Computed values

Cs2TlBiF6 (I4/m) by r²SCAN+rVV10 -> theoretical density 5.88 g/cm^3
NaHg (Pmma) by DFT (PBEsol) -> theoretical density 7.73 g/cm^3, electronic density of states at the Fermi level N(E$_{F}$) 0.40 per eV per atom
magnesium thioaluminate (C2/m) by r²SCAN+rVV10 -> theoretical density 2.72 g/cm^3, cohesion energy 4.45 eV per atom
LaAcCrS$_{4}$ (lanthanum actinium chromium sulfide) (I4mm) by r²SCAN+rVV10 -> theoretical density 5.63 g/cm^3, E$_{compound}$ − E$_{competing}$ phases 63 meV atom⁻¹, cohesion energy 5.47 eV per atom
KCuSe (P63/mmc) by DFT (r2SCAN) -> theoretical density 4.18 g/cm^3, E$_{compound}$ − E$_{competing}$ phases 13 meV atom⁻¹, cohesion energy 3.23 eV per atom
lithium aluminum disulfide (I$\bar{4}$2d) by DFT (r2SCAN) -> theoretical density 2.06 g/cm^3, E$_{compound}$ − E$_{competing}$ phases -87 meV atom⁻¹, cohesion energy 4.24 eV per atom
LaScAl intermetallic (P6$_{3}$/mmc) by DFT (PBE) -> theoretical density 4.51 g/cm^3, E$_{compound}$ − E$_{competing}$ phases 79 meV atom⁻¹, cohesion energy 4.16 eV per atom, electronic density of states at the Fermi level N(E$_{F}$) 1.28 per eV per atom
Sn$_{3}$NBr$_{3}$ (P$\bar{6}$) by r²SCAN+rVV10 -> theoretical density 4.62 g/cm^3, E$_{compound}$ − E$_{competing}$ phases 143 meV atom⁻¹, cohesion energy 3.20 eV per atom
KBeBr3 (C2/m) by r²SCAN+rVV10 -> theoretical density 3.22 g/cm^3, cohesion energy 3.35 eV per atom
titanium(IV) oxide (P2/m) by DFT (r2SCAN) -> theoretical density 4.07 g/cm^3 [lab value: TiO2 (rutile, P42/mnm): density = 4.2 g/cm³]
tetragonal TlSe (I4/mcm) by r²SCAN+rVV10 -> theoretical density 8.32 g/cm^3, E$_{compound}$ − E$_{competing}$ phases -26 meV atom⁻¹, cohesion energy 2.90 eV per atom [lab value: density = 8.15 g/cm³ (tetragonal)]
Hf$_{5}$CuSb$_{3}$ (hafnium copper antimonide) (P6$_{3}$/mcm) by r²SCAN+rVV10 -> theoretical density 12.29 g/cm^3, E$_{compound}$ − E$_{competing}$ phases -28 meV atom⁻¹, cohesion energy 5.68 eV per atom, electronic density of states at the Fermi level N(E$_{F}$) 0.41 per eV per atom
MgNiH$_{2}$ (magnesium nickel hydride) (P4/mmm) by DFT (r2SCAN) -> theoretical density 4.19 g/cm^3, E$_{compound}$ − E$_{competing}$ phases 58 meV atom⁻¹, cohesion energy 2.96 eV per atom, electronic density of states at the Fermi level N(E$_{F}$) 0.17 per eV per atom
dicalcium stannide (P6$_{3}$/mmc) by r²SCAN+rVV10 -> theoretical density 3.72 g/cm^3, E$_{compound}$ − E$_{competing}$ phases 11 meV atom⁻¹, cohesion energy 3.40 eV per atom, electronic density of states at the Fermi level N(E$_{F}$) 0.09 per eV per atom [lab value: Ca2Sn (Pnma): density = 3.47 g/cm³ (single crystal, 273 K)]
YRh2B2C (I4/mmm) by DFT (r2SCAN) -> theoretical density 7.42 g/cm^3, E$_{compound}$ − E$_{competing}$ phases -4 meV atom⁻¹, cohesion energy 6.51 eV per atom, electronic density of states at the Fermi level N(E$_{F}$) 0.33 per eV per atom
BaZn$_{2}$Si$_{2}$ (barium zinc silicide) (I4/mmm) by DFT (r2SCAN) -> theoretical density 5.27 g/cm^3, E$_{compound}$ − E$_{competing}$ phases -15 meV atom⁻¹, cohesion energy 3.22 eV per atom, electronic density of states at the Fermi level N(E$_{F}$) 0.16 per eV per atom
disodium metasilicate (Cmc2$_{1}$) by DFT (r2SCAN) -> theoretical density 2.65 g/cm^3, cohesion energy 5.11 eV per atom [lab value: density = 2.614 g/cm³]
HfTi2O3 (P-62m) by DFT (r2SCAN) -> theoretical density 8.17 g/cm^3, E$_{compound}$ − E$_{competing}$ phases 111 meV atom⁻¹, cohesion energy 6.82 eV per atom, electronic density of states at the Fermi level N(E$_{F}$) 0.07 per eV per atom
Rb$_{3}$Cl$_{2}$ (rubidium chloride) (R$\bar{3}$m) by rev-vdW-DF2 -> theoretical density 2.43 g/cm^3, E$_{compound}$ − E$_{competing}$ phases 37 meV atom⁻¹, electronic density of states at the Fermi level N(E$_{F}$) 0.19 per eV per atom
TlGaAs2 (Pmc21) by r²SCAN+rVV10 -> theoretical density 6.75 g/cm^3, E$_{compound}$ − E$_{competing}$ phases 80 meV atom⁻¹, cohesion energy 3.02 eV per atom, electronic density of states at the Fermi level N(E$_{F}$) 0.00 per eV per atom
GaBaSbO (P6$_{3}$mc) by DFT (r2SCAN) -> theoretical density 5.48 g/cm^3, E$_{compound}$ − E$_{competing}$ phases -62 meV atom⁻¹, cohesion energy 4.23 eV per atom
Ta$_{2}$NiH (tantalum nickel hydride) (Cc) by DFT (r2SCAN) -> theoretical density 14.47 g/cm^3, E$_{compound}$ − E$_{competing}$ phases -4 meV atom⁻¹, cohesion energy 5.99 eV per atom, electronic density of states at the Fermi level N(E$_{F}$) 0.52 per eV per atom
ordered ZrIrSb$_{0.5}$As$_{0.5}$ (P$\bar{4}$m2) by r²SCAN+rVV10 -> theoretical density 10.57 g/cm^3, E$_{compound}$ − E$_{competing}$ phases 21 meV atom⁻¹, cohesion energy 6.55 eV per atom
Ta$_{2}$AuC (tantalum gold carbide) (P6$_{3}$/mmc) by DFT (r2SCAN) -> theoretical density 16.10 g/cm^3, E$_{compound}$ − E$_{competing}$ phases 33 meV atom⁻¹, cohesion energy 7.23 eV per atom, electronic density of states at the Fermi level N(E$_{F}$) 0.48 per eV per atom